Simulation summary

Calculations on gaseous Mn2(C4H14NSi2)4 (C4H14NSi2 has SMILES C[SiH](C)[N-][SiH](C)C) (from the crystal with space group P-1, 1 formula unit per primitive cell) with rev-vdW-DF2 (remark: the crystal's bond lengths may be wrong, to judge by measurements) yield a dipole moment μ of 0.00 D, a mean Mn–N bond distance of 2.038 Å and a mean bridged Mn-Mn distance of 2.628 Å.

Calculations on the isolated neutral Cd–W diatomic system (positive sign corresponds to δ+ on W, lowest electronic state obtained) with scalar-relativistic r²SCAN yield a dipole moment μ at an interatomic distance of 2.6 Å of 0.30 D.

With scalar-relativistic r²SCAN, we obtain for an isolated pair of neutral Si and Lu atoms (lowest electronic state found, positive if the Lu end is positive) a dipole moment μ at an interatomic distance of 2 Å of 4.35 D and a dipole moment μ at an interatomic distance of 2.2 Å of 3.60 D.

Calculations on gaseous SiH3Et (name: ethylsilane) with ωB97M-V without VV10//ωB97X-D3(BJ) yield a μ of 0.87 D.

With scalar-relativistic r²SCAN, we obtain for the isolated neutral Be–Zn diatomic system (positive sign corresponds to δ+ on Zn, lowest electronic state obtained) a dipole moment μ at an interatomic distance of 0.35 Å of -1.94 D, a dipole moment μ at an interatomic distance of 0.4 Å of -2.27 D, a dipole moment μ at an interatomic distance of 0.45 Å of -2.64 D, a dipole moment μ at an interatomic distance of 0.5 Å of -2.92 D, a dipole moment μ at an interatomic distance of 0.6 Å of -2.34 D and a dipole moment μ at an interatomic distance of 0.7 Å of -1.21 D.

Calculations on gaseous CH2(SiH3)2 (name: 1,3-disilapropane) with ωB97M-V without VV10//ωB97X-D3(BJ) yield a μ of 0.89 D and an isotropic static electronic polarizability of 10.2 Å³.

Calculations on gaseous RuH(SiHCl2)(cymene) (cymene: p-cymene) with ωB97X-D3(BJ) yield a dipole moment μ of 4.60 D.

With PBE0-D3(BJ), we obtain for gaseous Ta(OH)4 an electric dipole moment of 0.03 D, an energy of the highest-lying occupied molecular orbital of -4.79 eV, a calculated E_LUMO − E_HOMO of 3.50 eV, a zero-point correction of 135.4 kJ mol⁻¹, a standard molar entropy at 298 K of 387 J/(mol K) and a harmonic wavenumber of the strongest infrared band of 3970 cm^-1.